DFT results

reaction Ru(CH2CHCHCH2)(PhEt)* → Ru(PhEt)* + CH2CHCHCH2* on Ru(0001) precovered with 7.5 H per nm², 1.59 nm² cell, PhEt: ethylbenzene by RPBE//rev-vdW-DF2 (remark: the barrier may be far too high, as the path may not begin at the reactant's lowest pose; DFT didn't follow the whole path) -> E_a from the adsorbed reactant 1.33 eV, TS energy vs. gas-phase reactant 1.09 eV, ΔΔE_TS (covered − clean, each vs. gas phase) 0.62 eV
the reaction SiOC(CF3)(CHC(CF3)(O))* → hfac* + Si* on Rh(111), hfac: hexafluoroacetylacetonate by r2SCAN+rVV10//rev-vdW-DF2 (remark: the same calculation in rev-vdW-DF2 missed its lab check; the slab's lower magnetic state isn't used) -> E_a from the adsorbed reactant 0.80 eV
Mo(PF₃)₃* dissociation into Mo(PF₃)₂* and PF₃* on Mo(110) by rev-vdW-DF2 (remark: this method missed its lab check; the saddle is mainly another motion than the bond's breaking) -> E_a from the adsorbed reactant 0.37 eV
dissociation of adsorbed C₂H₂ into CHC* and H* on Si-terminated t-WSi₂(112) (tetragonal) by r2SCAN+rVV10//rev-vdW-DF2 (remark: the same calculation in rev-vdW-DF2 missed its lab check) -> E_a from the adsorbed reactant 0.96 eV, TS energy vs. gas-phase reactant -1.60 eV
the reaction CH2CH2CHC* → CHCH2CHC* + H* on Ir(211) by rev-vdW-DF2 (remark: this method missed its lab check) -> E_a from the adsorbed reactant 0.36 eV
elementary step *HCl → *Cl + *H on the Si-terminated tetragonal MoSi₂(112) surface by RPBE//rev-vdW-DF2 -> E_a from the adsorbed reactant 0.28 eV, TS energy vs. gas-phase reactant 0.29 eV
F atom transfer from adsorbed AlCl₃F to the Al-terminated Al₃Ti(110) surface, leaving AlCl₃* by r2SCAN+rVV10//rev-vdW-DF2 (remark: the same calculation in rev-vdW-DF2 missed its lab check) -> E_a from the adsorbed reactant 0.31 eV
the reaction CCN* → CN* + C* on Si-terminated C54-TiSi2(111) by optB88-vdW//rev-vdW-DF2 (remark: the same calculation in rev-vdW-DF2 missed its lab check; the surface itself rearranges) -> E_a from the adsorbed reactant 0.88 eV